First-principles data

With HSE06, we obtain for CsFeGaF6 (space group Imma) a calculated band gap Eg of 3.5 eV.
With r2SCAN+U, we obtain for RbNaPuF6 (space group P-31c) a calculated band gap Eg of 2.3 eV.
With HSE06, we obtain for UO(AsO4) (space group C2/c) a calculated band gap Eg of 3.8 eV.
Calculations on Sr3Ir2In3 (space group C2/m) with r2SCAN yield a calculated band gap Eg of 0.0 eV.
With HSE06, we obtain for Co5IrTe12 (space group C2/m) a calculated band gap Eg of 0.0 eV.
Calculations on HgSnI2 (space group R3m) with HSE06 yield a calculated band gap Eg of 1.9 eV.
Calculations on Cs2AgCl2F2 (space group Cmce) with HSE06 yield a calculated band gap Eg of 2.0 eV.
With r2SCAN+U, we obtain for K2LaPuO6 (space group Fm-3m) a calculated band gap Eg of 2.3 eV.